Computed values

Formula	System	Functional	Remark	Result
clean Ru(0001)	reaction PhSH → SPh* + H* (by S-H scission; PhSH = benzenethiol), in-plane cell area 1.01 nm²	RPBE//r2SCAN+rVV10	not checked against measurements	reaction energy from the separated reactants to the adsorbed products, with the surface annealed -2.26 eV
reaction cod* → cyclo[CCH2CH2CHCHCH2CH2CH]* + H* on Ir(111)	cod: 1,5-cyclooctadiene	r2SCAN+rVV10//rev-vdW-DF2	not checked against measurements	ΔE_rxn (species adsorbed separately) -0.46 eV
gas-phase dissociation In(MeCp)Me⁻ (rearranged) → In(MeCp) + CH3⁻	-	ωB97M-V//ωB97X-D3(BJ)	not checked against measurements	fragmentation energy at 0 K 1.96 eV
single adatom of Co on Cu(100) with one quarter of its top-layer sites taken by Sn	-	RPBE	not checked against measurements; the adatom is metastable, as it's lower once it enters or rearranges the surface; the added element's arrangement is assumed	surface migration energy by the hopping mechanism, easiest direction 0.524 eV; surface exchange barrier 0.303 eV
gas-phase reaction Rh(EtCp)(chd) → Rh(chd) + EtCp	chd: 1,3-cyclohexadiene	a collision-limit estimate on r2SCAN-D4//PBE0-D3(BJ)	not checked against measurements; a structure keeps a stray imaginary mode	log10 of an upper bound on the high-pressure rate constant in s⁻¹ at 200 °C -26.9; log10 of an upper bound on the high-pressure rate constant in s⁻¹ at 300 °C -18.4; log10 of an upper bound on the high-pressure rate constant in s⁻¹ at 400 °C -12.5
the gas-phase dissociation CrF2 → CrF + F	-	r2SCAN-D4//ωB97X-D3(BJ)	not checked against measurements	BDE at 0 K 5.11 eV
aqueous-phase attack of the H2PO4⁻ ion that cleaves the Si–N bond of Si(NH2)3-NH2 (a cluster representing silicon nitride)	3 additional H2O treated explicitly, etchant at 1 mol dm⁻³, associative route as a second alternative to the lowest found	ωB97M-V/C-PCM//B3LYP-D4	this method missed its lab check; ωB97M-V's Si-N barriers are far below those from measured etch rates	ΔG‡ at 25 °C (maximum rise in G from the reactants or any prior minimum) 48.0 kJ/mol
an isolated pair of neutral Si and Ru atoms	lowest electronic state found, relative to the separate atoms	scalar-relativistic LDA	not checked against measurements	interaction energy at a separation of 0.5 Å 1150.3 eV; interaction energy at a separation of 0.6 Å 654.0 eV; interaction energy at a separation of 0.7 Å 396.1 eV; interaction energy at a separation of 0.8 Å 247.4 eV; interaction energy at a separation of 0.9 Å 154.2 eV; interaction energy at a separation of 1 Å 93.75 eV
H_O (one H on an O site) in amorphous In-Ga-Zn oxide with In:Ga:Zn = 3:1:1	site mean	r2SCAN + transition-state theory	a learned potential made the glass; not checked against measurements; in r2SCAN it would probably ionise first at some sites	log₁₀ Γ (Γ in s⁻¹), minimum-barrier H hop between metal sites, charge +1, T = 100 °C -5.3; log₁₀ Γ (Γ in s⁻¹), minimum-barrier H hop between metal sites, charge +1, T = 250 °C 0.1; log₁₀ Γ (Γ in s⁻¹), minimum-barrier H hop between metal sites, charge +1, T = 400 °C 3.0
isolated Pt adatom on the bare TiN(100) surface	-	r2SCAN+rVV10	-	shortest distance to an Ti atom at the most stable adsorption site 2.49 angstrom; adatom z coordinate at its ground-state site, with the clean surface's topmost atom at z = 0 2.08 angstrom; net atomic charge from Bader analysis at the most stable site -0.82 e; unsigned Hirshfeld spin moment of the adatom in its ground-state adsorption site 0.00 Bohr magnetons
an isolated pair of neutral K and Ta atoms	lowest electronic state found, classical scattering by the repulsive part of the potential, by centre-of-mass energy	scalar-relativistic MP2	not checked against measurements; less sure, as one determinant describes the pair poorly	momentum-transport cross section for collisions at 100 eV 4.29 Å²; momentum-transport cross section for collisions at 300 eV 2.62 Å²; momentum-transport cross section for collisions at 1000 eV 1.42 Å²
the gas-phase dissociative ionization e⁻ + SnCl3(OEt) → SnCl2(OEt)⁺ + Cl + 2 e⁻	-	ωB97M-V//ωB97X-D3(BJ)	not checked against measurements	thermodynamic threshold (T = 0 K) 11.81 eV
gas-phase reaction VI → V + I	-	a collision-limit estimate on PBE0-D3(BJ)	not checked against measurements; a ground state's spin is unsure	log10 of an upper bound on the high-pressure rate constant in s⁻¹ at 200 °C -21.9; log10 of an upper bound on the high-pressure rate constant in s⁻¹ at 300 °C -15.6; log10 of an upper bound on the high-pressure rate constant in s⁻¹ at 400 °C -11.1
elementary step Al(N(CH3)2)3* + TiF4* → Al(N(CH3)2)3F* + TiF3* on γ-TiAl(110) with Al termination	-	rev-vdW-DF2	-	length of the breaking Ti-F bond in the transition state 3.00 angstrom; length of the forming Al-F bond in the transition state 2.08 angstrom; imaginary frequency of the transition state (magnitude, rigid slab) 95 1/cm; transition-state net Bader charge of the adsorbate -2.83 e; E_ZPE(TS) − E_ZPE(IS) -0.02 eV
splitting of the silicon–hydrogen bond of Si(GeH3)(SiH3)2–H (a cluster mimicking SiGe) by HF dissolved in water	associative pathway, 3 additional explicit waters, etchant concentration 1 mol/L	ωB97M-V/SMD//B3LYP-D4	this method missed its lab check; the change with temperature is unreliable	ΔG‡ at 80 °C (maximum rise in G from the reactants or any prior minimum) 99.0 kJ/mol; log10 of the Eyring rate constant per bond (s⁻¹) at 80 °C and 1 M etchant -1.8
an isolated pair of neutral He and Ba atoms	lowest electronic state found, spin-unrestricted	scalar-relativistic MP2	unlike r2SCAN's	net unpaired electron count at an internuclear distance of 0.9 Å 0.00; net unpaired electron count at an internuclear distance of 1 Å 0.00; net unpaired electron count at an internuclear distance of 1.1 Å 0.00